{"formula": "CoNi2Cu3Sn2", "sg": "Pm", "xc": "DFT-LDA", "E_form [eV per atom]": 0.0}
{"formula": "cubic SbNa₃", "sg": "#225", "xc": "r2SCAN meta-GGA", "remark": "doubtful", "theoretical min. direct gap [eV]": 1.197, "lab value": "SbNa3 (hexagonal, P63/mmc): band gap 1.1 eV (n-type photocathode)"}
{"formula": "orthorhombic Tl₂OsCl₃Br₃", "sg": "#42", "xc": "DFT (PBE)", "net magnetic moment μ [μB per atom]": 0.2}
{"formula": "cubic titanium orthosilicate", "sg": "#216", "case": "(001) in-plane biaxial strain of -1.5%", "xc": "rigid-ion Morse (force field)", "V/N [Å³/atom]": 20}
{"formula": "tetragonal ordered ZnS₀.₅Te₀.₂₅Se₀.₂₅", "sg": "#115", "xc": "PET-OMat-S (machine-learned potential)", "remark": "without LO-TO splitting", "ω_max(Γ) [cm⁻¹]": 295}
{"formula": "Si3Ge2Sn", "sg": "Imm2", "case": "+2.4% biaxial strain in the (001) plane", "xc": "r2SCAN meta-GGA", "theoretical bandgap energy [eV]": 0.2}
{"formula": "hexagonal Ni₇Al₂Ge₂", "sg": "#187", "case": "(0001) in-plane biaxial strain of -1.5%", "xc": "MACE-MPA-0 (machine-learned potential)", "strain energy [meV per atom]": 7.014, "direction-averaged in-plane stress σ_ip (positive for tension) [GPa]": -6.162}
{"formula": "trigonal ordered In₀.₇₅Ga₀.₂₅Se₀.₇₅S₀.₂₅", "sg": "#156", "xc": "PET-MAD-S 1.6+D3(BJ) (machine-learned potential)", "G_H [GPa]": 17.02, "Hill-averaged Young's modulus [GPa]": 43.18, "elastic stiffness c11 [GPa]": 77.27, "elastic stiffness c12 [GPa]": 25.82, "elastic stiffness c13 [GPa]": 12.63, "elastic stiffness c33 [GPa]": 41.08}
{"formula": "trigonal ordered Si₀.₂₅Ge₀.₇₅", "sg": "#156", "xc": "DFT-LDA", "remark": "without LO-TO splitting", "ω_max(Γ) [cm⁻¹]": 406}
{"formula": "wurtzite cadmium(II) selenide", "case": "(0001) in-plane biaxial strain of +2.4%", "xc": "DFT (PBE)", "remark": "without LO-TO splitting", "ω_max(Γ) [cm⁻¹]": 171}
{"formula": "YScO3", "sg": "P63/mmc", "xc": "DFT-LDA", "E_form [eV per atom]": -3.9}
{"formula": "monoclinic NaYC₂O₆", "sg": "#5", "case": "+1.6% uniaxial deformation along [100], cell otherwise fixed", "xc": "DFT (PBE)", "mean NN distance [Å]": 1.511, "shortest bond length from Na to its first coordination sphere [Å]": 2.395, "largest Na–ligand distance in the first coordination shell [Å]": 2.645}